Calculated properties

1. Cd2GeSe4 (I-42m): SCAN+rVV10 calculated band gap 1.62 eV
2. intermetallic PdCuSn (I4/mmm), neutral tin-on-copper antisite (SnCu), relative to the pure elements, supercell of 30 atoms: HSE (remark: doubtful: it includes the strain energy of another functional's geometry) defect formation energy 0.22 eV
3. TiBi2 (I4/mcm): MACE-MPA-0 (machine-learned potential) volume 24.5 Å³ per atom
4. ordered LaTe₀.₇₅S₀.₂₅ (112̄0) (R3̄m), film 10.9 angstroms in thickness: r²SCAN calculated band gap 0.00 eV
5. titanium vanadium carbide Ti₃VC₂ (P6₃/mmc): r²SCAN lattice constant a 3.002 Å, lattice constant c 18.96 Å
6. intermetallic Ta₄FeCo (I422): EAM (force field) (remark: without LO-TO splitting) top optical phonon 304 cm⁻¹
7. MgCu₂GeTe₄ (I4̄2m): PET-OMAD-S (machine-learned potential) bulk modulus 49 GPa
8. lanthanum yttrium iridium oxide LaY₂IrO₇ (Cmcm): AM05 (remark: doubtful: it includes the strain energy of another functional's geometry) energy of mixing from La3IrO7 and Y3IrO7 in the Cmcm structure -25.06 meV/atom
9. manganese platinum germanide MnPtGe (P6̄m2): LDA density of states within about 0.2 eV of the Fermi level 0.493 states/eV per atom, mean Fermi velocity 4.366 10⁵ m/s, spin polarisation near the Fermi level -23.86 %, largest spin moment on one atom 3.219 μB
10. intermetallic RuRh₂Co (110) (P4/mmm), film 3.7 angstroms in thickness: r²SCAN (remark: doubtful) work function 4.83 eV
11. SbAs3Te6 (P21/m), Si substituting for Sb, 1 in 4: r2SCAN+D3(BJ) lattice constant a 11.81 Å, lattice constant b 4.050 Å, lattice constant c 13.37 Å, mean distance from the doped site to its 3 nearest neighbours 2.658 Å, change in volume per atom -1.346 %
12. chromium(III) oxide (010) (Immm), film 7.7 angstroms in thickness: TPSS (remark: not the ground state) calculated band gap 0.58 eV [measured: bulk Cr2O3 (eskolaite, R-3c): band gap = 3.5 eV]
13. intermetallic Pd₂Au₃AgIn₃ (P6̄2m): HSE density of states within about 0.4 eV of the Fermi level 0.287 states/eV per atom
14. intermetallic La₄RuIr (010) (Cmmm), film 14.2 angstroms in thickness: HSE density of states within about 0.2 eV of the Fermi level 0.501 states/eV per atom
15. magnesium diboride, thin film exposing the (101̄1) face, roughly 11 Å in thickness, outermost Mg sites occupied by Au: r²SCAN density of states within about 0.2 eV of the Fermi level 0.148 states/eV per atom
16. TiCoNi6 (P4/mmm): r2SCAN+rVV10 density of states within about 0.4 eV of the Fermi level 0.819 states/eV per atom, spin polarisation near the Fermi level -67.66 %, largest spin moment on one atom 2.170 μB
17. barium bismuth oxide Ba₅Bi₂O₂ (P4/mmm), neutral missing bismuth atom (VBi) (8-fold site), relative to the pure elements, supercell of 36 atoms: r2SCAN+rVV10 (remark: doubtful: it includes the strain energy of another functional's geometry) defect formation energy 3.64 eV
18. barium silver oxide BaAgO₂ (P4/mmm), neutral silver-on-barium antisite (AgBa), 32-site supercell: GGA-PBEsol density of states within about 0.4 eV of the Fermi level 0.477 states/eV per atom
19. Bi₂Sb₂S₃ (R3̄m), neutral sulfur-on-antimony antisite (SSb), 28-site supercell: r2SCAN+D3(BJ) mean outward shift of the defect site's first shell of neighbours 0.046 Å, largest shift of a host atom 0.139 Å
20. calcium rhodium silicide CaRhSi (P4/nmm), (100) face, film 4.1 angstroms in thickness: r²SCAN work function 3.25 eV
21. TiIr2Ga (I4/mmm): r2SCAN+SOC energy of formation -0.85 eV per atom
22. BaSbAs (P2₁/m), barium-site lanthanum (LaBa), on 1 of 8 sublattice sites: GGA-PBEsol substitution energy -0.44 eV
23. intermetallic Co₂PtNi₄ (Imm2): WC net moment 0.91 μB per atom
24. ordered Sn₀.₂₅Si₀.₂₅Ge₀.₅ (110) (Imm2), 11.8 Å film with H-terminated surfaces: TASK electron affinity 3.02 eV